Simulation summary

Crystal	Case	Functional	Remark	Result
interstitial Cu near the a-Al2O3/a-InGaZnO4 interface	1.2 Å inside a-InGaZnO4 from interface 1, O coordination number 4 (q = +3) and 3 (q = +1)	TASK	one site in one model; one charge is only metastable; the glass itself may hold the carrier; not converged with the cell's size	transition level above valence band of amorphous InGaZnO4 (+3/+2) -0.64 eV
O vacancy with 2 N in place of 2 O beside it near the interface of amorphous SiO2 on amorphous InGaZnO4	0.8 Å into the a-InGaZnO4 from interface 1	HISS	one site in one model; a metastable level in HSE06; involves a charge at which two N have bonded as N2 or its anion; includes a wider rearrangement of the stack; an unsure charge correction; its depth differs with its charge; the same calculation in HSE06 missed its lab check	transition level above valence band of amorphous InGaZnO4 (+2/+1) 1.48 eV
interstitial O near the a-HfO2/a-InGaZnO4 interface	0.7 Å deep in a-InGaZnO4 from interface 1, 1 In + 1 O bonded in charge state +1, 1 Ga + 1 In + 1 Zn bonded in charge state -2	TASK	one site in one model; a metastable level in HSE06; the glass itself may hold the carrier; the defect moves or rebonds away from this site; its depth differs with its charge; the same calculation in HSE06 missed its lab check	transition level above valence band of amorphous InGaZnO4 (0/-1) 2.02 eV